First-principles data

When InAsO4 [Cmcm, No. 63] is calculated with DD-r2SCANH with spin-orbit coupling, the offset of the lowest direct gap above the band gap computed with DD-r²SCANH is 0.16 eV.
We ran DD-r2SCANH with spin-orbit coupling on CsCu3Ge4Si3S12 [P-43n, No. 218] and found that its offset of the lowest direct gap above the band gap computed with DD-r²SCANH is 0.02 eV.